DFT results

compound  space group  functional  result
intermetallic Th₅Pt₄Cd  P4/m, No. 83  DFT-r2SCAN  calculated energy band gap 0.00 eV
RbFeTe₂ (rubidium iron telluride)  I4̄m2, No. 119  DFT-r2SCAN  shear modulus 14 GPa; Young's modulus of elasticity 36 GPa
YAl₄N₅ (yttrium aluminum nitride)  Pmn2₁, No. 31  DFT-r2SCAN  ΔE_f -1.65 eV per atom
intermetallic Fe₅OsAl₂  Immm, No. 71  DFT-r2SCAN  anisotropy field μ0H_A (self-consistent r2SCAN) 2.0 T; hardness parameter κ from self-consistent r2SCAN calculations 0.82; self-consistent r2SCAN energy-product limit 448 kJ/m³; r2SCAN saturation magnetization μ_0M_s 1.50 T
Nb₈Co₄C₉ (niobium cobalt carbide)  C2/m, No. 12  DFT-PBEsol  ΔE_f -0.41 eV per atom
CuSiO  P-1  DFT-r2SCAN  atomic volume 13.6 Å³ per atom
PtSc₂S₄ (platinum scandium sulfide)  P4/ncc, No. 130  r²SCAN+rVV10  atomic volume 19.9 Å³ per atom
Y₂AgNiO₅ (yttrium silver nickel oxide)  P3, No. 143  r²SCAN+U  ΔE_f -2.48 eV per atom